DFT results

r²SCAN on r²SCAN+rVV10 geometries run on clean NiSi(010) (Pnma setting, b the shortest axis), surface Si atom (bonded to 4 Ni and Si, and to C of the adsorbate; 0.2 Å above the adsorbate-free surface's top heavy atom; one of 2 alike) beside reacted AlMe3 (split into C2H6Al (on Ni and Si) and CH3 (on Si)), θ = 0.89 nm⁻² (remark: the thin slab distorts; the surface is metastable, as it has a lower form; other products may be lower) finished: atoms-in-molecules (AIM) charge on Si in the ground state = 0.96 e, final-state Bader charge of Si, including the core-hole charge = 0.03 e, peak-to-peak variation of the initial-state silicon 2p3/2 shift among like atoms = 0.13 eV
LAK on r²SCAN geometries run on a-InGaZnO (In:Ga:Zn = 1:4:1), Ga atom (bonded to 5 O; 2.38 Å from the defect) at interstitial H (charge -1; as a hydroxyl; nearest metals Ga at 2.4 Å, Ga at 2.4 Å, Ga at 2.4 Å, Ga at 2.5 Å and Ga at 2.8 Å) (remark: such values missed their lab check; a learned potential made the glass; it may ionize in a larger cell; metals trap two of the electrons, and in HSE06 such forms are almost never as stable as charge +1) finished: ⁷¹Ga quadrupolar coupling constant C_Q = 21.1 MHz
HISS + transition-state theory with a kT/h prefactor run on N dangling bond (backed by two Si) near the interface of Si3N4 on the polar faces of Al0.25Ga0.75N, 3.3 Å into the amorphous Si3N4 from interface 2, the N face, (000-1), of Al0.25Ga0.75N against Si3N4, total charge +1, reaction: N-H + H on an anion → bare N + H2 (remark: one path at one site in one model; the bonds that change differ from those named; an end point may not be fully relaxed; more than one step, with one saddle converged; a lower spin state wasn't relaxed; not checked against measurements) finished: log10 of the zero-point-energy-corrected forward reaction frequency in Hz (s⁻¹) at 125 °C = -39.9, log10 of the zero-point-energy-corrected forward reaction frequency in Hz (s⁻¹) at 400 °C = -18.1
rev-vdW-DF2//r²SCAN+rVV10 run on bare Cu(111) surface, reaction Hf(NMe2)4 → C8H23HfN4* + H* (by C-H scission; Hf(NMe2)4 = tetrakis(dimethylamido)hafnium) at a full inhibitor layer of CF3COOH (bound by CF3COOH → C2O2F3* + ½ H2; 6.1 per nm²), 1.48 nm² periodic slab model (remark: not checked against measurements; a higher saddle may lie on the way; a surface atom is drawn up, over an unknown barrier; an unconfirmed saddle; the inhibitors move aside, over an unknown barrier) finished: transition-state energy referenced to the reactants at infinite separation = 2.34 eV
r²SCAN+rVV10//rev-vdW-DF2 run on SiHCl(ads) → SiCl(ads) + H(ads) on Si-terminated Mo3Si(110) (remark: not checked against measurements) finished: ΔE_rxn (species adsorbed separately) = 0.20 eV
ωB97M-V//ωB97X-D3(BJ) run on the gas-phase dissociation BMe2(iPr) → BMe(iPr) + CH3 (remark: not checked against measurements) finished: BDE at 0 K = 4.49 eV
r2SCAN run on amorphous InGaZnO4 with a low mass density of 4.75 g cm⁻³, O atom (bonded to 2 In and 2 Zn; to 1 In and 2 Zn without the defect; 3.78 Å from the defect) at interstitial H (charge -1; as a hydroxyl; nearest metals Ga at 2.5 Å, Zn at 2.7 Å, In at 2.8 Å, In at 3.1 Å and In at 3.1 Å) (remark: such values missed their lab check; a learned potential made the glass; metals trap two of the electrons, and in HSE06 such forms are almost never as stable as charge +1; includes a lasting rearrangement of the glass) finished: ¹⁷O quadrupole coupling constant (C_Q) = -1.14 MHz, η (EFG) = 0.65
PBE0-D3(BJ) run on gaseous MoF2(OH)3 finished: permanent dipole moment = 1.27 D, energy of the highest occupied molecular orbital = -7.17 eV, calculated HOMO–LUMO gap = 3.82 eV, zero-point vibrational energy (ZPVE) = 123.5 kJ/mol, S° at T = 298 K = 377 J/(mol K), harmonic wavenumber of the strongest infrared band = 714 cm-1
r²SCAN+rVV10 run on normal In-O bond near the interface of a-Al2O3 on a-In3GaZn2O8, 1.7 Å into the amorphous In3GaZn2O8 from interface 1, total charge 0, reaction: In-O + H2 → In-H + H-O (remark: one path at one site in one model; may include a change elsewhere in the stack; the end is hardly a minimum; not checked against measurements) finished: final-state energy relative to the isolated neutral site and gas-phase H2 = 1.25 eV
LAK on r²SCAN geometries run on a-InGaZnO (In:Ga:Zn = 4:2:3), O atom (bonded to 2 In and 2 Zn; 3.21 Å from the defect) at an O vacancy (charge 0; the missing O was bonded to 2 In, 1 Ga and 1 Zn; nearest metals In at 1.7 Å, Zn at 1.9 Å, In at 2.5 Å, Ga at 2.6 Å and Zn at 3.5 Å) (remark: such values missed their lab check; a learned potential made the glass; it may ionize in a larger cell) finished: ¹⁷O quadrupole coupling constant (C_Q) = -3.04 MHz
r2SCAN run on monoclinic zirconia (space group P2_1/c, no. 14), Cr(Zr) defect, total spin moment of 0 μB in the +2 charge state and 1 μB in the +1 charge state (remark: the same atoms are lower as another defect; the spin is unsure; the host itself traps this carrier about as well; this method missed its lab check) finished: (+2/+1) CTL above the VBM = 0.28 eV, (+2/+1) CTL below the CBM = 3.87 eV
PBEsol on r²SCAN+rVV10 geometries run on M-phase (P21/c) Hf0.5Zr0.5O2 (010) film with 6 layers of metal ions and vacuum on both sides, Hf and Zr ordered in alternating planes, 1 × (O → NH) per face per 27 Å² surface cell (remark: not checked against measurements; sensitive to the arrangement of H) finished: vacuum-level difference ΔE_vac between the two sides (absolute value) = 0.01 eV
PBE0-D3(BJ)//ωB97X-D3(BJ) run on the gas-phase reaction HfCl4 + Si(OH)(OSiH3)3 → Hf(OSi(OSiH3)3)Cl3 + HCl, second reactant: a molecular model of a lone silanol; surface modeled: silica (remark: not checked against measurements; the saddle lies below the separated products; another of the model's groups binds in the highest saddle, which may lie too low) finished: H(TS) − H(separated reactants) at 298 K on the singlet (S = 0) surface = -26.2 kJ/mol
r2SCAN run on monoclinic hafnium oxide (space group P2_1/c, no. 14), (Ca(Hf) + Si(Hf)) complex, charge -2, C1 symmetry, local vibrational mode: the highest of 2, mainly a stretch of O-Si (remark: its lab check passed, but had no case like this; the structure may be metastable in r2SCAN) finished: change in harmonic wavenumber when the defect's silicon-28 atom is replaced by silicon-30 = -5.8 cm-1, ¹⁶O → ¹⁸O isotope shift of the harmonic frequency for an O atom 1.62 Å from the defect Si atom = -41.7 cm-1
scalar-relativistic Hartree-Fock run on an isolated pair of neutral Cs and Re atoms, lowest electronic state found, spin-unrestricted (remark: unlike r2SCAN's) finished: net number of unpaired spins at a separation of 0.4 Å = 2, net number of unpaired spins at a separation of 1.2 Å = 0.00, net number of unpaired spins at a separation of 1.8 Å = 2, net number of unpaired spins at a separation of 2 Å = 4, net number of unpaired spins at a separation of 2.8 Å = 6, net number of unpaired spins at a separation of 3 Å = 6
optB88-vdW//rev-vdW-DF2 run on surface step C2H4* + O* → CH2CH* + OH* on the (211) face of rhodium (remark: the same calculation in rev-vdW-DF2 missed its lab check) finished: energy barrier measured from the isolated adsorbed reactants = 1.29 eV